Q: What does DFT (PBEsol) give for a Cr-for-Ga substitution (Cr(Ga)) in zinc-blende gallium(III) nitride (12.5% Cr)?
A: The computed gap between the highest occupied and lowest unoccupied levels is 0.000 eV.

Task: estimate the DSH result for an Au-for-In substitution (Au(In)) (site 2 of 2) in ε-indium monoselenide (1 in 16).
Answer: computed gap between the highest occupied and lowest unoccupied levels 0.637 eV

Task: estimate the HSE06 hybrid DFT result for an Au-for-Cu substitution (Au(Cu)) in stannite-type CZTSe (1 in 8).
Answer: computed gap between the highest occupied and lowest unoccupied levels 0.497 eV

Task: estimate the rVV10 result for neutral Pt on the Ge site (Pt(Ge)) in GePtTe in Pca2_1, No. 29 (24-atom cell).
Answer: computed gap between the highest occupied and lowest unoccupied levels 0.000 eV

Task: estimate the B3LYP result for As substituting for S (site 3 of 4) in Hf3PtS8 in C2/m (1 in 24).
Answer: computed gap between the highest occupied and lowest unoccupied levels 1.133 eV, net μ_spin per cell 1 Bohr magnetons and largest on-site spin moment 0.399 Bohr magnetons

Q: What does TM give for a Sb-for-Te substitution (Sb(Te)) (site 3 of 3) in Ge2SnTe3 in P3m1, No. 156 (8.33% Sb)?
A: The computed gap between the highest occupied and lowest unoccupied levels is 0.000 eV.

Q: What does DFT (PBEsol) give for a neutral Ca-site vacancy (v(Ca)) in Ca2O3V in Immm, No. 71 (36-atom cell)?
A: The computed gap between the highest occupied and lowest unoccupied levels is 0.154 eV.

Q: What does DFT-LDA give for S substituting for P (site 4 of 5) in In4Al4P5Sb3 in Pm (1 in 10)?
A: The computed gap between the highest occupied and lowest unoccupied levels is 0.000 eV.

Q: What does DFT-LDA give for a neutral H-site vacancy (V(H)) (site 2 of 2) in tetragonal magnesium cobalt hydride (32-atom cell) (remark: doubtful: the moment doesn't fit the electron count, so bands are partly filled on this k-mesh)?
A: The computed gap between the highest occupied and lowest unoccupied levels is 0.000 eV.

Q: What does HSE06 hybrid DFT give for a Rh-for-Ta substitution (Rh(Ta)) in Al2CTa3 in P4_132, No. 213 (1 in 12)?
A: The computed gap between the highest occupied and lowest unoccupied levels is 0.000 eV.

Task: estimate the HSE06 hybrid DFT result for Sn3Ge13 in Cm.
Answer: computed gap between the highest occupied and lowest unoccupied levels 0.019 eV

Task: estimate the HSE06 hybrid DFT result for a C-for-N substitution (C(N)) (site 3 of 5) in N8Sc7Y in P4/mmm, No. 123 (12.5% C).
Answer: computed gap between the highest occupied and lowest unoccupied levels 0.000 eV

Task: estimate the DD-r2SCANH result for neutral N on the S site (N(S)) in Li9NS3 in Pm-3m, No. 221 (52-atom cell).
Answer: computed gap between the highest occupied and lowest unoccupied levels 2.752 eV, net μ_spin per cell 1 Bohr magnetons and largest on-site spin moment 0.547 Bohr magnetons

Task: estimate the HSE06 hybrid DFT result for Sb substituting for Te (site 1 of 2) in Ag2Ga2STe3 in C2 (1 in 12).
Answer: computed gap between the highest occupied and lowest unoccupied levels 0.594 eV, net μ_spin per cell 1 Bohr magnetons and largest on-site spin moment 0.273 Bohr magnetons

Task: estimate the r2SCAN+rVV10 result for a Sb-for-Si substitution (Sb(Si)) in In6N8SiZn in P-42m, No. 111 (1 in 4).
Answer: computed gap between the highest occupied and lowest unoccupied levels 0.000 eV

Task: estimate the rev-vdW-DF2 result for a Si-for-N substitution (Si(N)) in As3In4N in P-4m2, No. 115 (1 in 4).
Answer: computed gap between the highest occupied and lowest unoccupied levels 0.000 eV